Relaxed structures from a DFT study of Bi on Si's site at the Frank partial of vacancy type in Si (Fd-3m)

They can include metastable forms and reference structures, such as a clean host or a free molecule. Learned potentials proposed many of the starting structures, and made any amorphous part.

The defect in the dipole's cell (BiSi615, charge +1), relaxed in r2SCAN:
616
Lattice="21.269 -20.057 -2.2998 19.0102 20.057 1.6686 0 0 15.3992" pbc="T T T"
Si 31.865 -7.054 -0.556
Si 34.05 -6.067 -0.582
Si 34.072 -3.677 -0.595
Si 29.579 -3.203 -0.587
Si 36.3 -2.795 -0.616
Si 23.004 -13.382 -0.36
Si 23.03 -11.031 -0.364
Si 29.718 -10.596 -0.447
Si 25.258 -10.163 -0.394
Si 25.285 -7.806 -0.394
Si 20.735 -7.297 -0.356
Si 27.476 -6.812 -0.432
Si 20.723 -4.991 -0.352
Si 27.492 -4.441 -0.416
Si 22.923 -4.214 -0.361
Si 18.586 -1.135 -0.365
Si 18.453 -17.275 -0.332
Si 20.724 -16.52 -0.344
Si 20.749 -14.171 -0.338
Si 16.191 -13.319 -0.299
Si 16.201 -10.956 -0.292
Si 18.483 -10.34 -0.327
Si 18.496 -8.021 -0.335
Si 14.018 -6.878 -0.292
Si 14.034 -4.545 -0.328
Si 16.338 -4.169 -0.344
Si 22.739 -1.935 -0.289
Si 11.76 -9.707 -0.19
Si 11.729 -7.321 -0.161
Si 24.845 -1.11 -0.212
Si 7.36 -6.049 -0.082
Si 24.827 1.158 -0.121
Si 7.395 -3.632 -0.042
Si 9.663 -2.883 -0.047
Si 2.83 -0.38 0.044
Si 27.105 1.402 0.041
Si 7.316 0.441 0.13
Si 9.55 -0.346 0.241
Si 30.733 0.355 1.103
Si 32.971 -0.438 1.198
Si 30.744 -3.911 1.337
Si 32.919 -2.877 1.311
Si 13.173 -1.366 1.276
Si 39.729 -0.381 1.312
Si 37.49 0.397 1.297
Si 30.727 -6.336 1.377
Si 15.45 -1.137 1.432
Si 30.623 2.913 1.377
Si 32.894 3.659 1.374
Si 32.925 6.08 1.413
Si 26.375 -13.255 1.538
Si 26.4 -10.879 1.526
Si 28.581 -9.883 1.486
Si 28.616 -7.495 1.481
Si 24.122 -7.138 1.538
Si 26.304 -3.86 1.531
Si 15.427 1.128 1.528
Si 28.544 7.38 1.506
Si 28.519 9.761 1.527
Si 21.871 -17.286 1.579
Si 24.128 -16.486 1.57
Si 17.324 -14.123 1.617
Si 24.147 -14.124 1.562
Si 19.601 -13.421 1.591
Si 19.625 -11.082 1.592
Si 21.879 -10.315 1.565
Si 15.11 -10.094 1.641
Si 21.895 -7.982 1.564
Si 15.105 -7.75 1.627
Si 17.395 -7.242 1.593
Si 17.413 -4.945 1.581
Si 24.116 -4.81 1.554
Si 19.631 -4.227 1.576
Si 12.964 -3.653 1.595
Si 19.597 -1.921 1.568
Si 21.737 -1.148 1.63
Si 17.534 1.95 1.602
Si 26.26 6.912 1.616
Si 21.801 10.36 1.65
Si 24.082 10.982 1.616
Si 24.097 13.344 1.625
Si 12.836 -10.644 1.714
Si 26.063 -1.572 1.71
Si 21.689 1.152 1.679
Si 17.356 4.229 1.678
Si 23.937 4.191 1.662
Si 12.775 4.422 1.738
Si 26.239 4.577 1.654
Si 19.555 5.007 1.668
Si 19.547 7.313 1.675
Si 14.995 7.805 1.714
Si 21.785 8.042 1.655
Si 15.029 10.164 1.715
Si 17.255 11.041 1.686
Si 17.288 13.393 1.683
Si 19.542 14.186 1.663
Si 19.573 16.536 1.67
Si 21.845 17.293 1.662
Si 8.413 -6.99 1.828
Si 10.658 -6.366 1.789
Si 10.662 -3.948 1.837
Si 23.829 1.92 1.783
Si 12.805 6.799 1.753
Si 10.569 10.597 1.766
Si 3.983 -3.551 1.912
Si 6.251 -2.799 1.9
Si 4.001 2.803 1.945
Si 10.695 3.147 1.932
Si 6.236 3.663 1.935
Si 6.245 6.056 1.91
Si 8.423 7.056 1.877
Si 6.201 -0.386 2.03
Si 27.679 0.134 2.015
Si 3.966 0.409 1.981
Si 10.567 0.683 2.222
Si 29.712 -0.672 2.959
Si 12.604 -0.117 3.144
Si 34.09 0.402 3.147
Si 34.057 -3.656 3.24
Si 29.588 -3.145 3.241
Si 36.291 -2.791 3.229
Si 36.328 -0.397 3.195
Si 31.87 -7.062 3.298
Si 34.045 -6.053 3.263
Si 34.038 2.818 3.278
Si 36.308 3.57 3.265
Si 29.617 3.976 3.342
Si 29.719 -10.598 3.404
Si 27.48 -6.795 3.416
Si 27.506 -4.417 3.429
Si 16.443 -1.901 3.377
Si 14.222 1.584 3.45
Si 29.624 6.399 3.389
Si 31.868 7.024 3.353
Si 18.447 -17.277 3.514
Si 20.72 -16.522 3.505
Si 20.747 -14.172 3.511
Si 23.003 -13.382 3.49
Si 16.188 -13.321 3.549
Si 23.031 -11.03 3.485
Si 18.482 -10.341 3.522
Si 25.259 -10.158 3.455
Si 18.495 -8.023 3.514
Si 25.289 -7.799 3.455
Si 20.734 -7.299 3.493
Si 20.722 -4.992 3.497
Si 14.032 -4.547 3.521
Si 16.337 -4.17 3.505
Si 22.921 -4.216 3.487
Si 18.583 -1.136 3.48
Si 18.534 1.164 3.531
Si 25.172 7.778 3.546
Si 25.172 10.121 3.534
Si 27.442 10.681 3.468
Si 16.2 -10.959 3.557
Si 14.017 -6.881 3.557
Si 22.744 -1.937 3.556
Si 24.852 -1.115 3.628
Si 20.673 1.938 3.591
Si 27.314 3.676 3.573
Si 13.974 3.869 3.638
Si 20.646 4.243 3.59
Si 16.163 4.82 3.614
Si 22.862 4.966 3.586
Si 16.161 7.146 3.631
Si 22.884 7.263 3.577
Si 18.386 7.995 3.606
Si 18.406 10.327 3.606
Si 13.888 10.879 3.648
Si 20.659 11.099 3.58
Si 13.92 13.253 3.64
Si 20.687 13.438 3.583
Si 16.144 14.132 3.612
Si 22.963 14.142 3.559
Si 16.171 16.495 3.609
Si 18.426 17.299 3.599
Si 11.759 -9.714 3.657
Si 11.728 -7.326 3.688
Si 24.826 1.15 3.724
Si 11.669 7.493 3.69
Si 11.707 9.882 3.686
Si 7.359 -6.046 3.766
Si 7.395 -3.63 3.807
Si 9.664 -2.883 3.803
Si 9.564 6.324 3.801
Si 2.833 -0.381 3.897
Si 0.589 0.394 3.876
Si 27.103 1.386 3.88
Si 7.37 2.877 3.863
Si 9.551 3.894 3.85
Si 7.317 0.441 3.98
Si 9.551 -0.346 4.09
Si 30.741 0.366 4.918
Si 32.973 -0.43 5.046
Si 13.174 -1.366 5.126
Si 37.464 0.395 5.131
Si 30.724 -6.324 5.218
Si 30.739 -3.892 5.167
Si 32.918 -2.869 5.159
Si 39.712 -0.38 5.155
Si 30.622 2.906 5.22
Si 32.891 3.655 5.218
Si 28.581 -9.88 5.333
Si 28.617 -7.49 5.327
Si 15.451 -1.137 5.283
Si 32.924 6.075 5.26
Si 28.551 7.354 5.337
Si 21.871 -17.285 5.426
Si 24.128 -16.486 5.419
Si 24.148 -14.124 5.411
Si 19.601 -13.421 5.44
Si 26.375 -13.254 5.387
Si 19.625 -11.083 5.441
Si 26.401 -10.878 5.374
Si 21.879 -10.315 5.414
Si 21.895 -7.983 5.412
Si 17.394 -7.243 5.441
Si 24.122 -7.138 5.387
Si 17.412 -4.945 5.43
Si 24.116 -4.811 5.401
Si 19.629 -4.227 5.424
Si 26.305 -3.861 5.376
Si 12.965 -3.654 5.444
Si 19.592 -1.922 5.413
Si 15.428 1.128 5.38
Si 28.521 9.744 5.369
Si 17.323 -14.123 5.465
Si 15.109 -10.095 5.489
Si 15.104 -7.751 5.476
Si 21.731 -1.149 5.471
Si 21.682 1.151 5.524
Si 17.536 1.949 5.455
Si 17.357 4.227 5.529
Si 23.94 4.189 5.508
Si 26.244 4.572 5.494
Si 19.555 5.006 5.519
Si 26.262 6.906 5.462
Si 19.547 7.312 5.526
Si 21.785 8.041 5.506
Si 21.801 10.359 5.5
Si 17.256 11.04 5.536
Si 24.081 10.982 5.467
Si 24.097 13.343 5.475
Si 17.288 13.392 5.534
Si 19.542 14.186 5.513
Si 19.573 16.536 5.521
Si 21.845 17.293 5.513
Si 12.835 -10.645 5.563
Si 10.658 -6.366 5.637
Si 26.057 -1.575 5.557
Si 23.82 1.92 5.621
Si 12.775 4.421 5.588
Si 12.805 6.798 5.602
Si 14.995 7.804 5.564
Si 15.029 10.162 5.566
Si 10.572 10.593 5.619
Si 8.413 -6.99 5.672
Si 10.662 -3.948 5.686
Si 6.252 -2.799 5.75
Si 8.424 7.056 5.728
Si 3.984 -3.551 5.761
Si 3.97 0.41 5.831
Si 4.002 2.803 5.795
Si 10.695 3.147 5.782
Si 6.236 3.662 5.785
Si 6.246 6.056 5.76
Si 6.204 -0.387 5.88
Si 27.674 0.129 5.854
Si 10.567 0.682 6.072
Si 29.714 -0.673 6.765
Si 36.329 -0.397 7.044
Si 12.604 -0.117 6.994
Si 34.091 0.401 6.998
Si 31.87 -7.061 7.136
Si 34.045 -6.053 7.11
Si 34.056 -3.657 7.085
Si 29.588 -3.144 7.08
Si 36.291 -2.791 7.079
Si 34.038 2.817 7.124
Si 36.308 3.57 7.113
Si 16.446 -1.9 7.228
Si 29.617 3.975 7.185
Si 29.623 6.398 7.236
Si 31.868 7.022 7.2
Si 23.004 -13.381 7.339
Si 23.031 -11.029 7.334
Si 29.719 -10.598 7.251
Si 25.26 -10.158 7.304
Si 25.289 -7.799 7.303
Si 20.733 -7.299 7.341
Si 27.48 -6.795 7.263
Si 20.719 -4.993 7.345
Si 27.505 -4.416 7.274
Si 22.918 -4.217 7.333
Si 18.587 -1.136 7.331
Si 14.22 1.584 7.3
Si 27.442 10.681 7.307
Si 18.451 -17.275 7.361
Si 20.723 -16.52 7.354
Si 20.749 -14.17 7.359
Si 16.189 -13.32 7.398
Si 16.2 -10.958 7.406
Si 18.482 -10.341 7.371
Si 18.494 -8.023 7.363
Si 14.018 -6.879 7.406
Si 14.033 -4.545 7.37
Si 16.338 -4.169 7.355
Si 22.725 -1.94 7.399
Si 18.54 1.164 7.384
Si 20.682 1.936 7.446
Si 27.312 3.681 7.42
Si 20.649 4.241 7.44
Si 22.866 4.962 7.434
Si 22.886 7.26 7.426
Si 25.173 7.773 7.393
Si 25.172 10.118 7.382
Si 20.659 11.099 7.43
Si 20.688 13.437 7.433
Si 22.963 14.143 7.408
Si 18.422 17.3 7.447
Si 11.759 -9.709 7.504
Si 11.729 -7.322 7.536
Si 24.827 -1.114 7.462
Si 13.974 3.869 7.488
Si 16.163 4.818 7.464
Si 16.161 7.145 7.481
Si 11.671 7.489 7.541
Si 18.386 7.994 7.456
Si 11.71 9.877 7.536
Si 18.407 10.326 7.456
Si 13.888 10.883 7.495
Si 13.917 13.26 7.484
Si 16.143 14.135 7.461
Si 16.165 16.498 7.454
Si 7.36 -6.049 7.615
Si 24.806 1.151 7.563
Si 7.395 -3.632 7.657
Si 9.664 -2.883 7.653
Si 2.832 -0.381 7.741
Si 0.588 0.395 7.715
Si 27.079 1.393 7.698
Si 7.371 2.876 7.713
Si 9.551 3.893 7.701
Si 9.564 6.323 7.651
Si 7.317 0.441 7.831
Si 9.551 -0.346 7.941
Si 30.745 0.361 8.724
Si 32.977 -0.439 8.898
Si 30.743 -3.911 8.999
Si 32.919 -2.878 9.01
Si 13.175 -1.366 8.976
Si 39.727 -0.38 8.999
Si 37.487 0.398 8.968
Si 30.727 -6.338 9.062
Si 15.453 -1.137 9.133
Si 30.624 2.914 9.067
Si 32.895 3.656 9.065
Si 32.924 6.079 9.109
Si 26.375 -13.255 9.236
Si 26.4 -10.88 9.223
Si 28.581 -9.883 9.182
Si 28.615 -7.495 9.174
Si 24.12 -7.14 9.235
Si 24.11 -4.813 9.249
Si 26.297 -3.864 9.218
Si 15.428 1.128 9.229
Si 28.544 7.379 9.171
Si 28.518 9.76 9.213
Si 21.871 -17.285 9.276
Si 24.128 -16.487 9.269
Si 17.327 -14.119 9.314
Si 24.147 -14.124 9.261
Si 19.604 -13.42 9.289
Si 19.626 -11.081 9.29
Si 21.88 -10.315 9.263
Si 15.113 -10.089 9.338
Si 21.894 -7.983 9.261
Si 15.107 -7.745 9.326
Si 17.396 -7.24 9.291
Si 17.414 -4.943 9.281
Si 19.631 -4.226 9.274
Si 12.965 -3.654 9.294
Si 19.596 -1.92 9.266
Si 21.737 -1.149 9.327
Si 17.536 1.949 9.305
Si 26.246 4.568 9.346
Si 26.262 6.906 9.313
Si 21.802 10.358 9.349
Si 24.082 10.982 9.315
Si 24.097 13.343 9.324
Si 12.838 -10.635 9.411
Si 26.006 -1.583 9.401
Si 21.694 1.151 9.381
Si 17.357 4.227 9.378
Si 23.942 4.186 9.36
Si 12.775 4.421 9.438
Si 19.556 5.006 9.368
Si 19.548 7.312 9.375
Si 14.995 7.804 9.413
Si 21.786 8.04 9.354
Si 15.029 10.163 9.413
Si 17.256 11.041 9.385
Si 17.288 13.393 9.381
Si 19.542 14.186 9.362
Si 19.573 16.536 9.368
Si 21.845 17.293 9.361
Si 8.414 -6.991 9.524
Si 10.658 -6.366 9.487
Si 10.662 -3.948 9.536
Si 23.838 1.916 9.483
Si 12.805 6.798 9.454
Si 10.571 10.593 9.464
Si 3.983 -3.551 9.611
Si 6.252 -2.8 9.599
Si 4.001 2.802 9.644
Si 10.695 3.146 9.632
Si 6.236 3.662 9.634
Si 6.245 6.056 9.609
Si 8.423 7.055 9.576
Si 6.201 -0.387 9.729
Si 27.596 0.133 9.663
Si 3.966 0.409 9.679
Si 10.567 0.682 9.922
Si 29.6 -0.808 10.402
Si 12.604 -0.118 10.843
Si 34.137 0.404 10.825
Si 34.071 -3.674 10.924
Si 29.565 -3.215 10.916
Si 36.3 -2.793 10.925
Si 36.364 -0.397 10.88
Si 31.867 -7.056 10.991
Si 34.049 -6.065 10.957
Si 34.043 2.824 10.973
Si 36.315 3.572 10.964
Si 29.598 4.047 10.997
Si 31.871 7.035 11.046
Si 29.718 -10.597 11.101
Si 27.473 -6.813 11.112
Si 27.479 -4.442 11.122
Si 16.447 -1.9 11.078
Si 14.221 1.583 11.15
Si 29.613 6.452 11.074
Si 18.451 -17.276 11.214
Si 20.723 -16.521 11.205
Si 20.748 -14.171 11.21
Si 23.003 -13.383 11.189
Si 16.21 -13.299 11.249
Si 23.029 -11.032 11.184
Si 18.49 -10.333 11.221
Si 25.257 -10.163 11.154
Si 18.498 -8.016 11.213
Si 25.282 -7.806 11.153
Si 20.737 -7.295 11.192
Si 20.723 -4.99 11.196
Si 14.034 -4.545 11.221
Si 16.339 -4.169 11.205
Si 22.923 -4.215 11.187
Si 18.588 -1.135 11.183
Si 18.539 1.164 11.233
Si 25.173 7.777 11.241
Si 25.172 10.121 11.232
Si 27.443 10.68 11.16
Si 16.209 -10.941 11.257
Si 14.019 -6.878 11.257
Si 22.728 -1.938 11.26
Si 24.832 -1.117 11.336
Si 20.68 1.937 11.295
Si 27.313 3.668 11.273
Si 13.974 3.868 11.338
Si 20.649 4.242 11.289
Si 16.163 4.819 11.313
Si 22.865 4.963 11.283
Si 16.161 7.146 11.33
Si 22.886 7.261 11.276
Si 18.387 7.995 11.305
Si 18.407 10.327 11.305
Si 13.888 10.88 11.343
Si 20.659 11.099 11.279
Si 13.919 13.255 11.329
Si 20.687 13.438 11.282
Si 16.144 14.133 11.309
Si 22.963 14.142 11.258
Si 16.17 16.496 11.3
Si 18.426 17.3 11.295
Si 11.76 -9.709 11.356
Si 11.729 -7.322 11.387
Si 24.84 1.15 11.429
Si 11.669 7.492 11.39
Si 11.708 9.882 11.385
Si 7.36 -6.049 11.466
Si 7.395 -3.632 11.507
Si 9.664 -2.883 11.503
Si 9.563 6.324 11.5
Si 2.83 -0.38 11.593
Si 0.585 0.395 11.568
Si 27.127 1.366 11.579
Si 7.37 2.877 11.563
Si 9.551 3.893 11.55
Si 7.316 0.441 11.68
Si 9.55 -0.346 11.79
Bi 30.75 0.437 12.566
Si 13.175 -1.366 12.825
Si 33.217 -0.524 12.769
Si 37.476 0.396 12.833
Si 30.725 -6.321 12.916
Si 30.734 -3.881 12.871
Si 32.953 -2.924 12.863
Si 39.72 -0.379 12.855
Si 32.95 3.711 12.925
Si 28.582 -9.881 13.033
Si 28.615 -7.491 13.027
Si 15.452 -1.137 12.983
Si 30.635 3.246 12.951
Si 32.944 6.124 12.962
Si 28.544 7.375 13.039
Si 21.871 -17.285 13.127
Si 24.128 -16.487 13.119
Si 24.147 -14.124 13.111
Si 19.605 -13.419 13.141
Si 26.375 -13.255 13.086
Si 19.627 -11.08 13.142
Si 26.4 -10.879 13.074
Si 21.88 -10.315 13.115
Si 21.894 -7.983 13.113
Si 17.397 -7.239 13.142
Si 24.121 -7.141 13.087
Si 17.415 -4.942 13.131
Si 24.113 -4.814 13.103
Si 19.632 -4.225 13.125
Si 26.303 -3.872 13.081
Si 12.965 -3.654 13.144
Si 19.595 -1.92 13.119
Si 15.428 1.128 13.08
Si 28.518 9.759 13.07
Si 17.328 -14.117 13.168
Si 15.114 -10.087 13.191
Si 15.108 -7.744 13.177
Si 21.735 -1.147 13.183
Si 21.695 1.153 13.227
Si 17.535 1.95 13.154
Si 17.357 4.228 13.228
Si 23.94 4.19 13.209
Si 26.243 4.575 13.191
Si 19.556 5.007 13.218
Si 26.26 6.91 13.161
Si 19.548 7.313 13.225
Si 21.786 8.041 13.204
Si 21.802 10.359 13.199
Si 17.255 11.041 13.235
Si 24.082 10.982 13.165
Si 24.097 13.344 13.175
Si 17.288 13.393 13.232
Si 19.542 14.187 13.212
Si 19.573 16.537 13.218
Si 21.845 17.293 13.211
Si 12.84 -10.63 13.266
Si 10.658 -6.366 13.338
Si 26.035 -1.59 13.262
Si 23.838 1.919 13.329
Si 12.775 4.422 13.288
Si 12.805 6.799 13.303
Si 14.994 7.805 13.263
Si 15.029 10.164 13.264
Si 10.57 10.596 13.317
Si 8.413 -6.99 13.375
Si 10.662 -3.948 13.386
Si 6.252 -2.8 13.449
Si 8.423 7.056 13.426
Si 3.983 -3.551 13.461
Si 3.966 0.409 13.53
Si 4.001 2.802 13.494
Si 10.694 3.147 13.482
Si 6.236 3.662 13.484
Si 6.245 6.056 13.459
Si 6.201 -0.387 13.579
Si 27.64 0.109 13.593
Si 10.566 0.682 13.772
Si 29.587 -0.758 14.654
Si 12.603 -0.117 14.693
Si 34.147 0.409 14.74
Si 36.369 -0.4 14.764
Si 34.05 2.827 14.837
Si 36.319 3.574 14.816
Si 16.445 -1.9 14.929
Si 31.875 7.04 14.909
Si 14.219 1.584 14.999
Si 29.597 4.06 14.951
Si 29.617 6.461 14.957
Si 27.443 10.68 15.014
Si 18.54 1.164 15.082
Si 20.682 1.937 15.143
Si 27.299 3.693 15.125
Si 20.648 4.243 15.139
Si 22.864 4.965 15.135
Si 22.885 7.262 15.126
Si 25.173 7.776 15.094
Si 25.172 10.12 15.082
Si 20.659 11.099 15.129
Si 20.687 13.438 15.132
Si 22.963 14.143 15.108
Si 18.425 17.3 15.147
Si 13.974 3.869 15.188
Si 16.162 4.82 15.162
Si 16.161 7.147 15.18
Si 11.67 7.493 15.24
Si 18.386 7.995 15.155
Si 11.708 9.882 15.235
Si 18.406 10.327 15.155
Si 13.888 10.881 15.195
Si 13.918 13.257 15.184
Si 16.144 14.133 15.16
Si 16.17 16.497 15.153
Si 9.563 6.324 15.35
Si 0.585 0.394 15.421
Si 7.37 2.877 15.413
Si 9.551 3.894 15.4
